Relaxed structures from a DFT study of Mg on Ge's site in GeO2 (P3121)

They can include metastable forms and reference structures, such as a clean host or a free molecule. Learned potentials proposed many of the starting structures, and made any amorphous part.

A periodic cell (Ge41MgO84, charge +2, net moment 4 μB), relaxed in HSE06:
126
Lattice="-2.4936 4.3191 -11.3491 12.4682 -4.3191 0 -9.9746 -8.6383 0" pbc="T T T"
Ge -3.64 -6.272 -11.329
Mg 1.495 -6.114 -11.324
Ge -6.01 -1.962 -11.326
O -6.709 -0.443 -10.864
O -9.238 -4.738 -10.817
O -4.224 -4.728 -10.816
O 3.231 -0.424 -10.831
O 8.238 -0.395 -10.844
O -1.756 -0.336 -10.833
O 0.749 -4.475 -10.576
O -3.757 -7.336 -9.963
O 3.687 -3.078 -10.028
O -6.226 -3.018 -9.967
O -1.437 -2.938 -10.002
O -3.763 1.337 -9.954
O 1.261 1.343 -9.954
O 1.236 -7.473 -9.898
Ge 4.754 -4.34 -9.504
Ge 2.265 0.016 -9.451
Ge 7.237 -0.013 -9.466
Ge -5.212 -4.327 -9.435
Ge -2.757 0.017 -9.445
Ge -10.12 -4.502 -9.346
Ge -0.466 -4.128 -9.247
O 3.707 -5.682 -9.047
O 6.214 -1.317 -8.959
O -6.241 -5.624 -8.92
O -1.331 -5.571 -8.895
O -3.791 -1.288 -8.95
O 1.219 -1.27 -8.923
O -1.215 2.889 -8.877
O -1.709 -8.227 -8.122
O -4.214 -3.901 -8.076
O 5.69 -3.923 -8.103
O 3.261 0.407 -8.079
O -9.207 -3.908 -8.019
O 0.683 -3.812 -8.005
O -1.761 0.339 -8.047
Ge -6.097 -6.696 -7.552
Ge -1.14 -6.698 -7.554
Ge 3.88 -6.651 -7.589
Ge 6.338 -2.389 -7.591
Ge -3.622 -2.349 -7.576
Ge 1.371 -2.273 -7.513
Ge -1.136 1.844 -7.468
O 0.54 -6.849 -7.119
O -1.964 -2.603 -7.086
O 7.978 -2.63 -7.076
O -6.947 -2.542 -7.092
O -4.457 -6.927 -7.028
O 2.999 -2.597 -7.038
O 0.508 1.661 -6.946
O -6.956 -6.039 -6.186
O 3.012 -5.975 -6.246
O 10.452 -1.754 -6.159
O -4.457 -1.704 -6.189
O 5.509 -1.733 -6.207
O 0.499 -1.634 -6.156
O -1.951 -6.089 -6.149
Ge -3.607 -6.273 -5.658
Ge 1.376 -6.224 -5.711
Ge 6.36 -6.24 -5.693
Ge 3.878 -1.959 -5.672
Ge 8.792 -1.968 -5.688
Ge -1.147 -1.939 -5.687
Ge -8.577 -6.271 -5.622
O -1.781 -9.055 -5.188
O -4.166 -4.699 -5.187
O 0.75 -4.703 -5.168
O 5.732 -4.718 -5.154
O -1.817 -0.416 -5.19
O 3.243 -0.416 -5.177
O 3.285 -9.039 -5.123
O -3.767 -7.315 -4.259
O 1.249 -7.307 -4.348
O -6.26 -3.022 -4.347
O -1.274 -2.997 -4.314
O 3.726 -3.005 -4.289
O 8.63 -3.025 -4.308
O -8.667 -7.283 -4.197
Ge -2.722 -8.633 -3.785
Ge 2.263 -8.594 -3.794
Ge 9.628 -4.362 -3.836
Ge -5.173 -4.266 -3.842
Ge -0.247 -4.298 -3.795
Ge 4.745 -4.315 -3.777
Ge 2.287 -0.022 -3.785
O -6.154 -5.642 -3.361
O 1.223 -9.915 -3.318
O 8.649 -5.675 -3.28
O -1.273 -5.602 -3.284
O 3.715 -5.626 -3.268
O 6.217 -1.282 -3.256
O 1.238 -1.275 -3.23
O 10.621 -3.922 -2.458
O -6.631 -8.261 -2.433
O -1.681 -8.227 -2.446
O 3.194 -8.227 -2.352
O -4.25 -3.922 -2.41
O 0.733 -3.891 -2.411
O 5.735 -3.903 -2.403
Ge -5.821 -6.78 -2.111
Ge 1.182 -11.002 -1.99
Ge -1.097 -6.677 -1.929
Ge 3.834 -6.661 -1.879
Ge -3.632 -2.384 -1.882
Ge 1.357 -2.366 -1.876
Ge 6.363 -2.364 -1.901
O 2.9 -11.278 -1.416
O -4.298 -7.025 -1.371
O 0.554 -6.876 -1.421
O 5.467 -6.945 -1.367
O -1.988 -2.599 -1.373
O 2.997 -2.61 -1.361
O 8.007 -2.586 -1.377
O -6.717 -5.896 -0.778
O 0.513 -10.369 -0.526
O -4.463 -10.343 -0.527
O 7.98 -6.051 -0.515
O -1.892 -6.033 -0.513
O 2.996 -6.027 -0.485
O 0.502 -1.678 -0.518
Ge 6.336 -6.277 -0.009
Ge 1.33 -6.186 -0.028
Ge 3.88 -1.963 -0.015
Ge -1.137 -1.949 0

A periodic cell (Ge41MgO84, charge +1, net moment 1 μB), relaxed in HSE06:
126
Lattice="-2.4936 4.3191 -11.3491 12.4682 -4.3191 0 -9.9746 -8.6383 0" pbc="T T T"
Ge 1.376 -6.247 -11.333
Ge -1.168 -1.832 -11.325
Ge 1.448 2.36 -11.303
O -9.117 -4.721 -10.817
O 0.738 -4.714 -10.834
O 3.323 -0.458 -10.802
O -1.819 -0.289 -10.805
O 7.402 0.48 -10.815
O -6.661 -0.588 -10.728
O -4.037 -5.631 -10.199
O -6.036 -3.369 -10.231
O 8.749 -1.635 -10.102
O 1.245 -7.372 -10.009
O 3.779 -3.075 -9.985
O -1.317 -2.973 -10.009
O 1.292 1.278 -9.953
O -4.126 1.325 -9.906
Ge -10.14 -4.305 -9.47
Ge -0.286 -4.274 -9.489
Ge 2.293 -0.053 -9.459
Ge -2.845 0.121 -9.451
Ge -5.143 -4.563 -9.373
Ge 4.765 -4.389 -9.445
Ge 7.592 -0.452 -9.322
O -1.258 -5.643 -9.011
O 1.242 -1.342 -8.965
O -3.842 -1.22 -8.974
O -1.151 2.984 -9.012
O 3.706 -5.669 -8.939
O 6.19 -1.279 -8.785
O -6.367 -5.61 -8.737
O -1.597 -8.249 -8.058
O -4.175 -3.879 -8.106
O 0.662 -3.885 -8.08
O 3.26 0.326 -8.059
O -1.852 0.518 -8.082
O 5.715 -3.96 -8.04
O -9.242 -3.904 -8.039
Ge -1.089 -6.642 -7.596
Ge 1.335 -2.369 -7.563
Ge -3.655 -2.302 -7.612
Ge -1.113 2.007 -7.576
Ge -6.142 -6.785 -7.474
Ge 3.858 -6.688 -7.534
Ge 6.298 -2.444 -7.458
O -4.461 -6.977 -7.066
O 0.555 -6.804 -7.08
O -6.953 -2.579 -7.073
O -1.997 -2.454 -7.116
O 2.958 -2.648 -7.007
O 7.971 -2.578 -6.996
O 0.497 1.72 -6.998
O 0.499 -10.239 -6.256
O -1.985 -6.046 -6.235
O 3.037 -6.001 -6.162
O -4.488 -1.688 -6.211
O 0.495 -1.66 -6.211
O -6.949 -6.183 -6.063
O 5.452 -1.792 -6.099
Ge -3.614 -6.314 -5.688
Ge 6.348 -6.263 -5.676
Ge 1.379 -6.183 -5.679
Ge -1.149 -1.892 -5.706
Ge 8.875 -1.907 -5.655
Ge -8.623 -6.261 -5.629
Ge 3.793 -1.991 -5.629
O 3.345 -8.981 -5.168
O -4.279 -4.786 -5.207
O 3.232 -0.416 -5.157
O -1.741 -9.022 -5.137
O 5.713 -4.735 -5.138
O 0.789 -4.649 -5.132
O -1.715 -0.368 -5.083
O -1.308 -3.01 -4.385
O -3.746 -7.356 -4.294
O 1.222 -7.296 -4.345
O -6.272 -3.042 -4.338
O -8.792 -7.316 -4.246
O 3.673 -3.031 -4.234
O 8.806 -2.926 -4.242
Ge 2.303 -8.547 -3.845
Ge -5.259 -4.358 -3.832
Ge -0.261 -4.251 -3.794
Ge 4.726 -4.338 -3.758
Ge 9.697 -4.329 -3.75
Ge 2.271 0.053 -3.79
Ge -2.709 -8.636 -3.742
O 1.342 -9.955 -3.455
O -6.288 -5.645 -3.276
O -1.251 -5.59 -3.313
O 8.583 -5.554 -3.279
O 1.264 -1.284 -3.288
O 3.699 -5.636 -3.237
O 6.315 -1.342 -3.192
O -4.268 -3.948 -2.47
O -6.738 -8.22 -2.393
O -1.706 -8.193 -2.384
O 3.161 -8.192 -2.373
O 0.733 -3.858 -2.399
O 5.717 -3.935 -2.386
O 10.717 -3.854 -2.326
Ge 1.419 -10.869 -2.007
Ge -3.597 -2.422 -1.979
Ge 1.485 -2.378 -1.96
Ge -6.101 -6.678 -1.89
Ge -1.086 -6.632 -1.934
Ge 3.812 -6.664 -1.832
Ge 6.411 -2.442 -1.849
O -1.957 -2.416 -1.598
O -4.46 -6.929 -1.402
O 0.554 -6.796 -1.399
O 2.947 -11.287 -1.298
O 5.443 -6.956 -1.333
O 8.019 -2.836 -1.301
O 3.05 -2.65 -1.301
O 0.455 -10.118 -0.769
O 0.625 -1.306 -0.774
Mg -1.356 -0.87 -0.751
O 8.011 -6.141 -0.559
O -4.391 -10.4 -0.476
O -6.972 -6.021 -0.528
O -1.936 -6.026 -0.546
O 2.98 -5.949 -0.474
Ge -0.881 -10.957 -0.049
Ge -3.546 -6.384 -0.024
Ge 6.388 -6.327 -0.013

A periodic cell (Ge41MgO84, charge -1, net moment 1 μB), relaxed in HSE06:
126
Lattice="-2.4936 4.3191 -11.3491 12.4682 -4.3191 0 -9.9746 -8.6383 0" pbc="T T T"
Ge -6.13 -2.002 -11.337
Ge -1.179 -1.874 -11.312
Ge -3.466 -6.506 -11.201
O 7.688 0.332 -10.895
O -4.178 -4.854 -10.807
O -9.068 -4.709 -10.812
O 0.755 -4.733 -10.805
O -6.765 -0.476 -10.812
O -1.828 -0.352 -10.768
O 3.277 -0.433 -10.828
O 1.243 -7.374 -10.018
O -6.234 -3.089 -9.986
O -1.288 -2.992 -9.973
O 3.729 -3.017 -9.957
O 1.249 1.296 -10
O -3.651 2.504 -9.966
O -4.157 1.18 -9.788
Ge -5.187 -4.394 -9.492
Ge -10.148 -4.325 -9.509
Ge -0.278 -4.31 -9.468
Ge 4.729 -4.338 -9.452
Ge 2.257 -0.012 -9.483
Ge 7.688 -0.506 -9.395
Ge -2.841 0.031 -9.406
O -1.284 -5.644 -8.966
O 1.233 -1.32 -8.972
O -1.154 2.998 -8.972
O -6.226 -5.682 -8.943
O 3.682 -5.62 -8.928
O -3.799 -1.334 -8.926
O 6.248 -1.281 -8.819
O -9.241 -3.887 -8.08
O -4.255 -3.941 -8.076
O 0.69 -3.889 -8.077
O 5.709 -3.948 -8.059
O 3.225 0.379 -8.085
O -1.823 0.476 -8.068
O -1.596 -8.301 -8.041
Ge -6.118 -6.728 -7.564
Ge -1.102 -6.701 -7.588
Ge 3.838 -6.675 -7.55
Ge -3.657 -2.402 -7.557
Ge 1.338 -2.357 -7.578
Ge -1.113 1.983 -7.576
Ge 6.339 -2.434 -7.503
O -4.469 -6.971 -7.071
O 0.547 -6.809 -7.066
O -6.985 -2.576 -7.05
O -2.006 -2.572 -7.047
O 2.964 -2.616 -7.023
O 7.983 -2.644 -6.97
O 0.504 1.699 -7.015
O 0.506 -10.285 -6.236
O -6.961 -6.052 -6.201
O -1.989 -6.09 -6.222
O 3.015 -6.008 -6.167
O -4.495 -1.746 -6.179
O 0.473 -1.647 -6.246
O 5.484 -1.775 -6.149
Ge -8.598 -6.264 -5.666
Ge -3.625 -6.323 -5.689
Ge 6.331 -6.281 -5.658
Ge 1.363 -6.193 -5.656
Ge 3.832 -1.965 -5.658
Ge -1.143 -1.926 -5.677
Ge 8.877 -1.944 -5.642
O 3.3 -9.02 -5.163
O -4.256 -4.787 -5.181
O 3.3 -0.38 -5.192
O -1.742 -9.053 -5.146
O 0.772 -4.672 -5.089
O 5.738 -4.743 -5.118
O -1.752 -0.401 -5.104
O -3.764 -7.378 -4.309
O -8.725 -7.33 -4.3
O 1.213 -7.325 -4.338
O -6.291 -3.072 -4.33
O -1.273 -3.008 -4.333
O 3.725 -3.021 -4.285
O 8.8 -2.958 -4.232
Ge -2.716 -8.654 -3.756
Ge 2.261 -8.604 -3.826
Ge -5.246 -4.359 -3.809
Ge 2.277 -0.011 -3.824
Ge 4.757 -4.304 -3.741
Ge 9.717 -4.344 -3.723
Ge -0.216 -4.232 -3.703
O 1.282 -9.973 -3.397
O 1.351 -1.408 -3.432
O -6.266 -5.667 -3.29
O 8.604 -5.578 -3.262
O -1.25 -5.557 -3.245
O 3.718 -5.606 -3.239
O 6.308 -1.35 -3.2
O -6.743 -8.245 -2.421
O -1.712 -8.179 -2.424
O 3.162 -8.186 -2.396
O -4.279 -3.934 -2.443
O 5.764 -3.922 -2.382
O 10.765 -3.897 -2.351
O 0.775 -3.822 -2.347
Ge 1.339 -10.897 -1.929
Ge -6.126 -6.71 -1.901
Ge 3.799 -6.658 -1.855
Ge -1.133 -6.638 -1.889
Ge -3.586 -2.411 -1.93
Ge 1.417 -2.251 -1.871
Ge 6.47 -2.425 -1.823
O -1.961 -2.468 -1.53
O 2.963 -11.2 -1.377
O -4.49 -6.946 -1.375
O 0.508 -6.828 -1.364
O 3.08 -2.61 -1.403
O 5.422 -6.959 -1.33
O 8.08 -2.748 -1.297
O 0.459 -10.132 -0.671
O 0.699 -1.308 -0.68
Mg -1.162 -0.979 -0.69
O -4.398 -10.393 -0.486
O -2.004 -6.051 -0.502
O 7.976 -6.127 -0.545
O -6.986 -6.038 -0.542
O 2.959 -5.977 -0.486
Ge 3.846 -10.588 -0.01
Ge 6.355 -6.303 -0.013
Ge 3.913 -1.957 -0.031

A periodic cell (Ge41MgO84), relaxed in HSE06:
126
Lattice="-2.4936 4.3191 -11.3491 12.4682 -4.3191 0 -9.9746 -8.6383 0" pbc="T T T"
Ge 3.76 -2.056 -11.31
Ge -6.1 -1.901 -11.341
O -4.369 -4.52 -11.022
Ge -3.585 2.667 -10.955
O 0.859 -4.653 -10.855
O 3.121 -0.506 -10.856
O -6.771 -0.37 -10.862
O -1.792 -0.364 -10.855
O -9.2 -4.707 -10.824
O 8.563 0.022 -10.194
O 1.287 -7.284 -9.978
O -3.997 -6.961 -9.966
O -1.284 -2.999 -10.028
O 1.168 1.307 -9.985
O 3.639 -3.108 -9.929
O -6.193 -2.859 -9.893
O -3.693 1.431 -9.755
Ge -10.18 -4.291 -9.451
Ge -0.201 -4.26 -9.534
Ge -5.209 -4.249 -9.524
Ge 2.181 -0.009 -9.491
Ge 4.725 -4.378 -9.439
Ge -2.696 0.046 -9.423
O -1.173 -5.651 -9.137
O 3.736 -5.737 -8.978
O -3.724 -1.268 -8.954
O -6.337 -5.44 -8.924
O 1.171 -1.275 -8.878
O -1.249 3.053 -8.925
O 6.072 -1.506 -8.83
Mg 6.251 0.329 -8.766
O -1.571 -8.46 -8.748
O -4.148 -3.916 -8.169
O 3.284 0.473 -8.221
O -9.21 -3.943 -8.052
O 0.697 -3.886 -8.092
O -1.626 0.398 -8.095
Ge -0.959 -6.877 -7.956
O 5.676 -4.123 -8.005
Ge -6.184 -6.605 -7.659
Ge -3.591 -2.367 -7.609
Ge -1.092 1.964 -7.567
Ge 3.883 -6.719 -7.547
Ge 6.297 -2.553 -7.529
Ge 1.341 -2.369 -7.533
O -4.525 -7.037 -7.19
O 0.586 -7.015 -7.192
O -1.954 -2.556 -7.06
O 7.945 -2.825 -6.985
O 2.982 -2.619 -7.041
O 0.548 1.754 -7.033
O -6.988 -2.71 -6.948
O -1.99 -6.537 -6.585
O -6.923 -6.056 -6.193
O 2.967 -6.019 -6.234
O 10.446 -1.756 -6.228
O -4.452 -1.744 -6.235
O 5.495 -1.906 -6.088
O 0.516 -1.736 -6.136
Ge -3.554 -6.414 -5.837
Ge 1.322 -6.296 -5.757
Ge -8.571 -6.244 -5.658
Ge 8.822 -2.088 -5.689
Ge -1.142 -1.923 -5.655
Ge 6.407 -6.334 -5.649
Ge 3.836 -2.043 -5.63
O -1.807 -9.176 -5.246
O -4.01 -4.841 -5.242
O 0.68 -4.775 -5.2
O 3.286 -9.023 -5.147
O 5.759 -4.821 -5.108
O 3.205 -0.503 -5.122
O -1.722 -0.391 -5.086
O -3.741 -7.422 -4.443
O 1.167 -7.38 -4.404
O -8.688 -7.299 -4.286
O -6.006 -3.094 -4.286
O 3.642 -3.141 -4.291
O -1.307 -3.022 -4.313
O 8.727 -3.04 -4.241
Ge -2.746 -8.723 -3.852
Ge 2.209 -8.643 -3.828
Ge -4.929 -4.365 -3.801
Ge 4.728 -4.394 -3.774
Ge -0.265 -4.312 -3.8
Ge 2.241 -0.013 -3.759
Ge 9.77 -4.31 -3.691
O 1.222 -9.981 -3.34
O 3.735 -5.728 -3.282
O -5.997 -5.639 -3.29
O -1.282 -5.643 -3.347
O 6.145 -1.308 -3.274
O 8.776 -5.628 -3.176
O 1.13 -1.217 -3.178
O -1.747 -8.23 -2.513
O -6.707 -8.22 -2.421
O 3.111 -8.247 -2.394
O -3.94 -3.9 -2.423
O 5.695 -3.933 -2.404
O 0.607 -3.814 -2.372
O 10.718 -3.854 -2.306
Ge -1.181 -6.689 -1.952
Ge 1.324 -10.913 -1.869
Ge -6.046 -6.699 -1.913
Ge 3.802 -6.744 -1.873
Ge 6.318 -2.387 -1.912
Ge -3.577 -2.314 -1.758
Ge 1.211 -2.279 -1.797
O 0.465 -6.875 -1.424
O 7.974 -2.523 -1.444
O 2.957 -11.181 -1.331
O -4.444 -6.985 -1.316
O 5.416 -7.049 -1.331
O 2.865 -2.569 -1.341
O -2.015 -2.178 -0.998
O 0.43 -10.188 -0.577
O -6.952 -6.006 -0.597
O -2.001 -5.956 -0.602
O 7.859 -6.062 -0.498
O 2.946 -6.01 -0.544
O 5.442 -1.773 -0.537
O 0.479 -1.55 -0.376
Ge 3.898 -10.544 -0.019
Ge -1.221 -10.441 -0.041
Ge 1.298 -6.227 -0.041
Ge 3.803 -1.95 -0.016

A periodic cell (Ge41MgO84, charge -2), relaxed in HSE06:
126
Lattice="-2.4936 4.3191 -11.3491 12.4682 -4.3191 0 -9.9746 -8.6383 0" pbc="T T T"
Ge 1.328 -6.283 -11.347
Ge -3.69 -6.226 -11.317
Ge -1.139 -1.996 -11.317
Ge 3.899 -1.991 -11.313
Ge -6.127 -1.918 -11.334
O 8.23 -0.312 -10.981
O -4.302 -4.601 -10.942
O 0.725 -4.751 -10.802
O -9.208 -4.741 -10.823
O 3.241 -0.455 -10.836
O -6.756 -0.389 -10.814
O -1.726 -0.444 -10.823
O 1.25 -7.343 -9.973
O -3.983 -7.15 -9.954
O 3.662 -3.092 -9.985
O -6.258 -2.961 -9.951
O -3.751 1.337 -10.043
O 1.243 1.284 -9.995
O -1.277 -3.058 -9.946
Ge -10.21 -4.33 -9.456
Ge -5.223 -4.295 -9.506
Ge -2.757 0.047 -9.502
Ge 2.284 -0.001 -9.461
Mg 7.091 0.005 -9.464
Ge -0.265 -4.375 -9.412
Ge 4.737 -4.334 -9.411
O 3.711 -5.674 -8.955
O 5.984 -1.479 -8.984
O -3.767 -1.27 -8.965
O -1.244 2.996 -8.952
O -1.249 -5.676 -8.882
O -6.307 -5.522 -8.916
O 1.245 -1.284 -8.921
O -9.232 -3.928 -8.07
O -4.222 -3.884 -8.132
O 0.757 -3.898 -8.078
O -1.765 0.419 -8.112
O 3.242 0.459 -8.088
O 5.67 -4.03 -7.982
O -1.76 -8.327 -7.931
Ge 3.858 -6.705 -7.563
Ge -6.091 -6.64 -7.602
Ge 1.369 -2.364 -7.564
Ge 6.282 -2.402 -7.621
Ge -3.627 -2.345 -7.605
Ge -1.163 1.951 -7.566
Ge -1.142 -6.826 -7.539
O 7.933 -2.666 -7.07
O -1.993 -2.584 -7.064
O -4.475 -6.876 -7.041
O 0.549 -6.903 -7.042
O -6.978 -2.647 -7.028
O 3.001 -2.601 -7.031
O 0.474 1.706 -7.032
O -6.979 -6.036 -6.216
O -1.938 -6.009 -6.173
O 3.032 -6.047 -6.177
O -4.485 -1.721 -6.219
O 0.501 -1.71 -6.199
O 10.435 -1.728 -6.206
O 5.524 -1.823 -6.125
Ge -8.61 -6.277 -5.688
Ge 1.38 -6.273 -5.672
Ge 6.351 -6.28 -5.681
Ge -3.578 -6.246 -5.693
Ge 3.878 -1.985 -5.654
Ge 8.769 -1.95 -5.739
Ge -1.14 -1.95 -5.687
O -4.218 -4.714 -5.162
O -1.762 -0.418 -5.171
O -1.753 -9.064 -5.119
O 3.233 -9.07 -5.143
O 5.73 -4.761 -5.127
O 0.788 -4.727 -5.143
O 3.26 -0.442 -5.14
O 8.66 -3.029 -4.359
O -8.727 -7.345 -4.315
O -3.767 -7.307 -4.316
O 1.259 -7.322 -4.279
O 3.686 -3.062 -4.293
O -6.235 -3.022 -4.302
O -1.256 -3.027 -4.324
Ge 2.249 -8.653 -3.764
Ge -2.769 -8.625 -3.787
Ge -5.199 -4.315 -3.784
Ge -0.224 -4.319 -3.789
Ge 4.743 -4.333 -3.761
Ge 9.698 -4.3 -3.813
Ge 2.26 -0.011 -3.785
O -6.235 -5.612 -3.267
O -1.244 -5.617 -3.26
O 8.712 -5.629 -3.278
O 1.24 -1.312 -3.263
O 6.14 -1.25 -3.253
O 1.224 -9.943 -3.245
O 3.733 -5.635 -3.216
O 10.707 -3.883 -2.466
O -6.736 -8.213 -2.411
O -1.782 -8.193 -2.42
O 3.263 -8.245 -2.405
O -4.209 -3.905 -2.417
O 0.783 -3.915 -2.43
O 5.746 -3.882 -2.415
Ge -6.128 -6.672 -1.89
Ge -1.144 -6.678 -1.88
Ge 3.876 -6.716 -1.857
Ge -3.573 -2.366 -1.895
Ge 1.377 -2.378 -1.885
Ge 6.363 -2.338 -1.906
Ge 1.296 -11.004 -1.847
O 8.017 -2.489 -1.461
O 2.954 -11.241 -1.361
O -1.935 -2.61 -1.408
O 3.033 -2.597 -1.393
O -4.497 -6.903 -1.348
O 0.488 -6.938 -1.346
O 5.514 -6.937 -1.347
O -4.465 -10.363 -0.512
O 0.451 -10.274 -0.529
O 2.995 -6.089 -0.493
O 7.999 -6.056 -0.543
O -7.014 -6.026 -0.542
O -2.007 -5.982 -0.538
O 0.555 -1.759 -0.506
Ge 3.87 -1.959 -0.005
Ge -1.142 -1.819 -0.025
